Computed values

| Crystal | Symmetry | Theory | Remark | Magnetic moment [μB/atom] |
|---|---|---|---|---|
| hafnium(IV) sulfide | I4_1/amd | r2SCAN meta-GGA | - | 0.00 |
| AgInI2 | I4/mcm | r2SCAN+rVV10 | - | 0.00 |
| SnIr2Se2S | Pm | r2SCAN+rVV10 | - | 0.00 |
| Rb4K6Tl5Cl15 | C2/m | r2SCAN meta-GGA | - | 0.00 |
| Rh3Te4 | Cmce | r2SCAN+rVV10 | - | 0.00 |
| KMnAs | P4/nmm | r2SCAN+rVV10 | - | 0.00 |
| Tl2Se3(PF6)2 | P-1 | r2SCAN+rVV10 | - | 0.00 |
| Rb2UTiO6 | Amm2 | r2SCAN meta-GGA | - | 0.00 |
| TcAs | P-62c | r2SCAN meta-GGA | - | 0.00 |
| Ba3Ge4Te | I4/mcm | r2SCAN meta-GGA | - | 0.00 |
| Sc2HfMo | Fm-3m | DFT (PBEsol) | - | 0.00 |
| metaboric acid | C2 | r2SCAN+D4 | - | 0.00 |
| FeScGa2O6 | R3 | r2SCAN+U | the magnetic order is undecided | 0.00 |
| Ho2Yb7O10 | Cmcm | r2SCAN meta-GGA | 4f moments left out | 0.00 |
| BiI2Cl | C2/m | r2SCAN+rVV10 | - | 0.00 |
| BaTi2O5 | C2/m | r2SCAN meta-GGA | - | 0.00 |
| CsCuS2 | Cmcm | r2SCAN+rVV10 | - | 0.00 |
| NiSb2 | Pnnm | r2SCAN meta-GGA | - | 0.00 |
| Ti5ZnSb3 | P6_3/mcm | r2SCAN meta-GGA | - | 0.00 |
| LaAu2In2 | P4/nmm | r2SCAN meta-GGA | - | 0.00 |
| BaPd3Pt2 | P6/mmm | DFT (PBEsol) | - | 0.00 |
| NiCr2S4 | C2/m | r2SCAN+rVV10 | the magnetic order is undecided | 0.00 |
| TaPt2Cu | Pmmn | DFT (PBE) | - | 0.00 |
| Ho2ZnTiO6 | Pmc2_1 | r2SCAN meta-GGA | 4f moments left out | 0.00 |
| lithium orthomolybdate | I-42m | r2SCAN meta-GGA | - | 0.00 |
| YZrAs2 | R-3m | r2SCAN meta-GGA | - | 0.00 |
| Nb3Co2Rh4B6 | P1 | r2SCAN meta-GGA | the magnetic order is undecided | 0.01 |
| Ga3Si2P3 | R3m | r2SCAN meta-GGA | - | 0.00 |
| LiGa(CN2)2 | C2/m | r2SCAN+D4 | - | 0.00 |
| AgCuI2 | P-4m2 | HSE06 hybrid DFT | - | 0.00 |
| LiPH2 | Imm2 | r2SCAN+rVV10 | - | 0.00 |
| ThTeS | Pnma | r2SCAN+rVV10 | - | 0.00 |